First-principles data

## Mn5Rh6Ti (No. 65)
r2SCAN results
nearest-neighbour bond length d(Ti–Rh): 2.61 angstrom
nearest-neighbour bond length d(Mn–Rh): 2.62 angstrom